Simulation summary

Compound; Symmetry; Case; Theory; Bulk modulus [GPa]; experimental value
Ga2AlAs3; P3m1; on the lattice of In2AlAs3; PBE; 29; -
Fe3Ga3N4Cl4; Imm2; -; MACE-MPA-0 (machine-learned potential); 81; -
Ta3Nb3C2As4; P-3m1; -; MACE-MPA-0 (machine-learned potential); 176; -
cadmium magnesium zinc telluride (Cd2MgZnTe4); Ama2; -; PET-OMat-S (machine-learned potential); 36; -
Mg2ZnPAs; P3m1; -; LDA; 70; -
titanium molybdenum nitride (Ti4MoN5); R-3m; -; PET-OMat-S (machine-learned potential); 285; -
Fe3Co6InAl2; Immm; -; MACE-MPA-0 (machine-learned potential); 202; -
CsF (cesium fluoride); P63/mmc; -; PBEsol; 20; CsF (rock-salt, Fm-3m): bulk modulus 23.5 GPa
cubic PbTiO3; Pm-3m; -; r2SCAN+SOC; 197; PbTiO3 (tetragonal perovskite, P4mm): bulk modulus 85.7 GPa (X-ray diffraction)
CsCl-type RuGa; -; -; PET-OMAD-S (machine-learned potential); 206; -
Nb3MoN4; P-6m2; -; PET-OMat-S (machine-learned potential); 322; -
Mg2HfSnO6; R3; -; PBE; 157; -
cubic perovskite lead hafnate; -; -; PBE; 164; PbHfO3 (orthorhombic perovskite, Pbam): bulk modulus 142 GPa
Hg2Zn6S7Se; P3m1; -; SevenNet-0 (machine-learned potential); 61; -
intermetallic WMoRu3Co3; Pm; -; SevenNet-l3i5 (machine-learned potential); 273; -
scandium indium nitride (ScInN2); Pm; -; PET-OMat-S (machine-learned potential); 177; -
lutetium scandium telluride (LuScTe2); R-3m; -; SevenNet-0 (machine-learned potential); 57; -
intermetallic AuCdSn2; P-3m1; -; PET-OMat-S (machine-learned potential); 42; -
Sc2InN3; I4/mmm; -; PBE; 183; -
WSiO4; I-4m2; -; PET-OMat-S (machine-learned potential); 46; -
Zn4SSe2Te; Pmm2; -; PBEsol; 64; -
intermetallic PdCoNi6; P4/mmm; -; PET-OMat-S (machine-learned potential); 195; -
tantalum titanium silicide (TaTiSi2); Pmmm; -; PET-OMat-S (machine-learned potential); 155; -
barium calcium hafnium oxide (BaCaHf2O6); P4/mmm; -; SevenNet-l3i5 (machine-learned potential); 162; -